{"compound": "O1 Ta1", "space_group": "R-3m, rhombohedral", "system": "same cell size and shape as VO", "method": "DFT-HSE06", "remark": "without LO-TO splitting", "highest Γ-point phonon frequency [cm^-1]": 746}